Calculated properties

Crystal & Space group & Theory & States at the Fermi level [per eV per atom] \\
\hline
Ba$_3$Au$_4$As$_4$ & C2/m & r²SCAN+rVV10 & 0.15 \\
MgPtAl$_3$ & P2$_1$/m & DFT (r2SCAN) & 0.37 \\
Ni$_3$RhCu & P2$_1$/m & DFT (r2SCAN) & 0.94 \\
Sc$_3$RuGaAl$_2$Ge$_2$ & Amm2 & DFT (r2SCAN) & 0.23 \\
SnSb$_3$Te$_6$ & Cm & r²SCAN+rVV10 & 0.31 \\
Sr$_2$AgGa$_5$ & Cmcm & DFT (r2SCAN) & 0.34 \\
ZnGaAl$_2$ & P4/mmm & DFT (r2SCAN) & 0.33 \\
CsPd$_2$Hg & R$\bar{3}$m & DFT (r2SCAN) & 0.28 \\
Nb$_3$V$_2$Ru & Cmmm & DFT (r2SCAN) & 0.87 \\
Y$_2$Rh$_2$Sb & Immm & DFT (r2SCAN) & 0.39 \\
LaPdAl$_5$ & P4/mmm & DFT (r2SCAN) & 0.35 \\
BaSrPdAg & F$\bar{4}$3m & DFT (r2SCAN) & 0.56 \\